Calculated properties

BiMgCaSb in #129 / r²SCAN with spin-orbit coupling / band gap by r2SCAN with spin-orbit coupling 0.00 eV / topological band gap by r2SCAN 0.00 eV
CaMg2Bi2 in P-3m1 / r²SCAN with spin-orbit coupling / band gap by r2SCAN with spin-orbit coupling 0.50 eV
PdTl2H4 in I4/mmm / r²SCAN with spin-orbit coupling / band gap by r2SCAN with spin-orbit coupling 0.00 eV / topological band gap by r2SCAN 0.00 eV
BaIn2Sb2 in R3m / r²SCAN with spin-orbit coupling / band gap by r2SCAN with spin-orbit coupling 0.00 eV / topological band gap by r2SCAN 0.00 eV
ThCu2Ge2 in I4/mmm / r²SCAN with spin-orbit coupling / band gap by r2SCAN with spin-orbit coupling 0.00 eV
Bi2Li3Na in #194 / r²SCAN with spin-orbit coupling / band gap by r2SCAN with spin-orbit coupling 0.00 eV
ZrPbTe in #129 / r²SCAN with spin-orbit coupling / band gap by r2SCAN with spin-orbit coupling 0.00 eV / topological band gap by r2SCAN 0.00 eV
MgBaGe in #129 / r²SCAN with spin-orbit coupling / band gap by r2SCAN with spin-orbit coupling 0.00 eV
HgZnO2 in P-4m2 / r²SCAN with spin-orbit coupling / band gap by r2SCAN with spin-orbit coupling 0.00 eV / topological band gap by r2SCAN 0.00 eV
rhombohedral antimony telluride in #166 / r²SCAN with spin-orbit coupling / band gap by r2SCAN with spin-orbit coupling 0.05 eV / topological band gap by r2SCAN 0.05 eV
stannite Cu2HgGeTe4 in I-42m / r²SCAN with spin-orbit coupling / band gap by r2SCAN with spin-orbit coupling 0.00 eV / topological band gap by r2SCAN 0.00 eV
Bi2HgP2 in #12 / r²SCAN with spin-orbit coupling / band gap by r2SCAN with spin-orbit coupling 0.00 eV / topological band gap by r2SCAN 0.00 eV
Tl2HgGeTe4 in I-42m / r²SCAN with spin-orbit coupling / band gap by r2SCAN with spin-orbit coupling 0.10 eV
Au3Tl3As2 in R-3m / r²SCAN with spin-orbit coupling / band gap by r2SCAN with spin-orbit coupling 0.00 eV / topological band gap by r2SCAN 0.00 eV
BaPoO3 in #161 / r²SCAN with spin-orbit coupling / band gap by r2SCAN with spin-orbit coupling 1.14 eV
CdBaSb2 in #139 / r²SCAN with spin-orbit coupling / band gap by r2SCAN with spin-orbit coupling 0.00 eV / topological band gap by r2SCAN 0.00 eV
ZnKAs in #187 / r²SCAN with spin-orbit coupling / band gap by r2SCAN with spin-orbit coupling 0.70 eV / topological band gap by r2SCAN 0.00 eV
BiZnNa in #129 / r²SCAN with spin-orbit coupling / band gap by r2SCAN with spin-orbit coupling 0.00 eV
GaAuHf in #187 / r²SCAN with spin-orbit coupling / band gap by r2SCAN with spin-orbit coupling 0.00 eV / topological band gap by r2SCAN 0.00 eV
CdK2SiTe4 in #121 / r²SCAN with spin-orbit coupling / band gap by r2SCAN with spin-orbit coupling 1.17 eV / topological band gap by r2SCAN 0.00 eV